| Crystal | Space group | System | measured | Theory | Remark | Surface energy [J/m2] |
|---|---|---|---|---|---|---|
| α-cristobalite silicon dioxide | - | (100) slab, 10.2 Å film | SiO2 (amorphous): mean surface energy 0.259 J/m² (296 K, heat of solution) | GGA-PBE | - | 1.89 |
| Hf2TiN3 | Immm | (001) slab, 18.9 Å film | - | PET-MAD-S 1.6 (machine-learned potential) | - | 2.99 |
| wurtzite copper(I) hydride | - | (10-10) slab, 7.3 Å film | - | GGA-PBEsol | - | 0.56 |
| WZ indium(III) phosphide | - | (10-10) slab, 14.6 Å film | InP (F-43m): surface energy 0.86 J/m² (single crystal, (110) face, indentation bend fracture) | GGA-PBE | - | 0.51 |
| 2H Cu3Al martensite | - | (100) slab, 6.4 Å film | - | revPBE | doubtful: it includes the strain energy of another functional's geometry | 1.13 |
| zincblende gallium(III) phosphide | F-43m | (110) slab, 5.8 Å film | surface energy 1.9 J/m² (zinc-blende, (110) face) | GGA-PBEsol | - | 0.94 |
| AlBNP | P3m1 | (11-20) slab, 11.1 Å film | - | GGA-PBEsol | doubtful: it includes the strain energy of another functional's geometry | 1.40 |
| Ga3Al2P5 | R3m | (11-20) slab, 5.8 Å film | - | GGA-PBEsol | - | 0.98 |
| rocksalt vanadium monocarbide | Fm-3m | (001) slab, 18.8 Å film | VC (Fm-3m): mean surface energy 1.35 J/m² | PET-MAD-S 1.6 (machine-learned potential) | - | 1.25 |
| Si3C2Ge | C222_1 | (110) slab, 9.1 Å film | - | GGA-PBE | doubtful: it includes the strain energy of another functional's geometry | 1.16 |
| ScInN2 | P4/mmm | (110) surface, 11.5 Å film | - | LDA | - | 1.23 |
| CrCoCu | Imm2 | (100) slab, 3.7 Å film | - | optB88-vdW | doubtful: it includes the strain energy of another functional's geometry | 2.85 |
| Y3Au2 | P4/mbm | (100) slab, 8.0 Å film | - | PW91 | doubtful: it includes the strain energy of another functional's geometry | 1.16 |
| InGaO3 | R-3 | (0001) slab, 14.3 Å film | - | MACE-MPA-0 (machine-learned potential) | - | 1.20 |
| InAlO3 | C2/m | (100) surface, 19.2 Å film | - | SevenNet-l3i5 (machine-learned potential) | - | 0.38 |
| GeTe | P63/mmc | (10-10) surface, 18.4 Å film | - | PW91 | doubtful: it includes the strain energy of another functional's geometry | 0.22 |
| Pb4CdTe5 | I4/m | (110) surface, 7.1 Å film | - | PET-OMAD-S (machine-learned potential) | - | 0.29 |
| Ti2CN | R-3m | (11-20) slab, 6.1 Å film | - | GGA-PBE | - | 3.11 |
| L10 NiCu | P4/mmm | (110) slab, 3.5 Å film | - | MEAM (force field) | - | 1.57 |
| B2AlAsSb2 | P3m1 | (11-20) surface, 5.7 Å film | - | SevenNet-l3i5 (machine-learned potential) | - | 0.63 |
| lead dichloride | Fm-3m | (110) slab, 9.8 Å film | - | LDA (VWN) | doubtful: it includes the strain energy of another functional's geometry | 0.25 |
| CuPt-ordered In2AsSb | R3m | (11-20) slab, 6.6 Å film | - | vdW-DF-C09 | doubtful: it includes the strain energy of another functional's geometry | 0.58 |
| W2MoSi6 | Immm | (001) slab, 19.4 Å film | - | GGA-PBE | - | 2.68 |
| tungsten diarsenide | C2/m | (110) slab, 6.2 Å film | - | GGA-PBE | - | 1.00 |